crystal	case	functional	remark	result
a-In–Ga–Zn–O with cation ratio In:Ga:Zn = 2:3:1	O atom (bonded to 3 In; 2.80 Å from the defect) at interstitial H (charge -1; as H on metal; nearest metals Ga at 1.6 Å, In at 2.0 Å, Zn at 3.0 Å, Ga at 3.1 Å and In at 3.5 Å)	HSE06 on r2SCAN geometries	such values missed their lab check; a learned potential made the glass; usually not the lowest form at this charge; includes a lasting rearrangement of the glass	¹⁷O quadrupole coupling C_Q (eQV_zz/h) 4.57 MHz
amorphous In-Ga-Zn oxide (In:Ga:Zn = 2:1:3)	O atom (bonded to 2 In and 2 Zn; 2.55 Å from the defect) at interstitial H (charge -1; as H on metal; nearest metals Ga at 1.6 Å, In at 1.9 Å, Zn at 2.7 Å, Zn at 3.0 Å and Ga at 3.2 Å)	LAK on r2SCAN geometries	such values missed their lab check; a learned potential made the glass; usually not the lowest form at this charge	¹⁷O quadrupole coupling C_Q (eQV_zz/h) 2.24 MHz
low-density a-InGaZnO4 (ρ = 5.53 g/cm³)	O atom (bonded to 2 In and 1 Ga; 3.54 Å from the defect) at interstitial H (charge +1; as a hydroxyl; nearest metals In at 2.7 Å, In at 2.8 Å, In at 3.0 Å, Ga at 3.2 Å and Ga at 3.3 Å)	HSE06 on r2SCAN geometries	such values missed their lab check; a learned potential made the glass; includes a lasting rearrangement of the glass	¹⁷O quadrupole coupling C_Q (eQV_zz/h) 4.31 MHz
a-Ga-Zn-O (cation ratio Ga:Zn = 1:1)	O atom (bonded to 2 Ga and 1 Zn; 3.46 Å from the defect) at interstitial H (charge -1; as H on metal; nearest metals Ga at 1.5 Å, Zn at 2.1 Å, Ga at 2.7 Å, Zn at 2.9 Å and Ga at 3.1 Å)	LAK on r2SCAN geometries	such values missed their lab check; a learned potential made the glass; usually not the lowest form at this charge; includes a lasting rearrangement of the glass	¹⁷O quadrupole coupling C_Q (eQV_zz/h) 5.61 MHz
amorphous In-Ga-Zn oxide (In:Ga:Zn = 1:4:1)	O atom (bonded to 2 Ga; to 3 Ga without the defect; 1.58 Å from the defect) at interstitial H (charge +1; as a hydroxyl; nearest metals Ga at 2.3 Å, Zn at 2.4 Å, Zn at 2.4 Å, Ga at 2.7 Å and Ga at 3.0 Å)	r²SCAN	such values missed their lab check; a learned potential made the glass; the sign means little, as η is near 1	¹⁷O quadrupole coupling C_Q (eQV_zz/h) 4.01 MHz; asymmetry ηQ of the quadrupole coupling tensor 0.99
a-Ga-Zn-O (cation ratio Ga:Zn = 1:5)	O atom (bonded to 1 Ga and 3 Zn; 3.66 Å from the defect) at interstitial H (charge +1; as a hydroxyl; nearest metals Zn at 2.3 Å, Zn at 2.4 Å, Zn at 2.4 Å, Ga at 2.6 Å and Zn at 3.1 Å)	LAK on r2SCAN geometries	such values missed their lab check; a learned potential made the glass; includes a lasting rearrangement of the glass	¹⁷O quadrupole coupling C_Q (eQV_zz/h) 1.99 MHz
a-In–Ga–Zn–O with cation ratio In:Ga:Zn = 4:2:3	O atom (bonded to 2 In and 2 Zn; 3.18 Å from the defect) at an O vacancy with one H 2.2 Å away (charge -1; as H on metal; the missing O was bonded to 2 In and 2 Ga; the metals nearest to the vacant site are In at 1.5 Å, Zn at 1.7 Å, In at 2.3 Å, Ga at 2.8 Å and Ga at 3.7 Å)	r²SCAN	such values missed their lab check; a learned potential made the glass; metals trap two of the electrons, and in HSE06 such forms are almost never as stable as charge +1	¹⁷O quadrupole coupling C_Q (eQV_zz/h) 1.15 MHz; asymmetry ηQ of the quadrupole coupling tensor 0.45
a-In-Ga-O (cation ratio In:Ga = 1:1)	O atom (bonded to 1 In and 2 Ga; 3.92 Å from the defect) at an O vacancy holding one H (charge -1; as H on metal; the missing O was bonded to 1 In and 3 Ga; nearest metals In at 1.5 Å, Ga at 1.7 Å, Ga at 2.1 Å, Ga at 2.7 Å and Ga at 3.0 Å)	LAK on r2SCAN geometries	such values missed their lab check; a learned potential made the glass; metals trap two of the electrons, and in HSE06 such forms are almost never as stable as charge +1; includes a lasting rearrangement of the glass; the sign means little, as η is near 1	¹⁷O quadrupole coupling C_Q (eQV_zz/h) 4.06 MHz
amorphous In2O3	O atom (bonded to 3 In; 3.79 Å from the defect) at an O vacancy holding one H (charge -1; as H on metal; the missing O was bonded to 3 In; nearest metals In at 1.7 Å, In at 1.9 Å, In at 2.2 Å, In at 3.3 Å and In at 3.7 Å)	LAK on r2SCAN geometries	such values missed their lab check; a learned potential made the glass; the structure isn't a minimum in HSE06; it may ionize in a larger cell; metals trap two of the electrons, and in HSE06 such forms are almost never as stable as charge +1	¹⁷O quadrupole coupling C_Q (eQV_zz/h) 4.86 MHz
amorphous-phase Ga2O3	O atom (bonded to 4 Ga; to 3 Ga without the defect; 2.76 Å from the defect) at an O vacancy holding one H (charge -1; as H on metal; the missing O was bonded to 3 Ga; nearest metals Ga at 1.6 Å, Ga at 1.9 Å, Ga at 2.1 Å, Ga at 3.2 Å and Ga at 3.4 Å)	r²SCAN	such values missed their lab check; a learned potential made the glass; metals trap two of the electrons	¹⁷O quadrupole coupling C_Q (eQV_zz/h) 4.01 MHz; asymmetry ηQ of the quadrupole coupling tensor 0.40
a-In-Zn-O (cation ratio In:Zn = 1:1)	O atom (bonded to 3 In and 1 Zn at 1.98 to 2.27 Å), defect-free, quenched sample 7	r2SCAN with semicore states	such values missed their lab check; a learned potential made the glass	¹⁷O quadrupole coupling C_Q (eQV_zz/h) -2.49 MHz
a-In-Zn-O (cation ratio In:Zn = 1:3)	O atom (bonded to 4 Zn; 2.75 Å from the defect) at an O vacancy holding one H (charge -1; as H on metal; the missing O was bonded to 1 In and 3 Zn; nearest metals Zn at 1.3 Å, In at 2.0 Å, Zn at 2.1 Å, Zn at 2.3 Å and Zn at 3.1 Å)	HSE06 on r2SCAN geometries	such values missed their lab check; a learned potential made the glass; it may ionize in a larger cell; metals trap two of the electrons, and in HSE06 such forms are almost never as stable as charge +1	¹⁷O quadrupole coupling C_Q (eQV_zz/h) 1.42 MHz